Calculated properties

crystal; theory; remark; nearest-neighbor distance from adsorbate Mo to surface Mo [Å]; minimum bond length from adsorbed-species chlorine to surface molybdenum [Å]; minimum bond length from adsorbed-species oxygen to surface molybdenum [Å]; longest Mo-Cl bond length in the adsorbate [Å]; length of the Mo–O bond in the adsorbed state [Å]
MoOCl2 on Mo(321); rev-vdW-DF2; some starts fell apart, so it may be short-lived; 2.50; 2.52; 2.07; 2.72; 2.12